Calculated properties

formula  space group  case  functional  substitutional energy [eV]
Ta₂WMoSe₈  P6̄m2  Cl_Se defect (site 2 of 4), 1 in 32  r²SCAN+D3(BJ)  0.5